Computed values

copper (Cu) [Fm-3m], N atom adsorption on the (111) surface, N adsorbed at a mid-terrace hcp site, coordinated to 3 terrace Cu atoms, on unreconstructed stepped (557) with 12.4 Å terraces and close-packed, square-microfacet A steps, one N every 7.6 Å along the step direction by RPBE on rescaled PBEsol geometries (remark: not checked against measurements) => E − E(most stable terrace site) 0.09 eV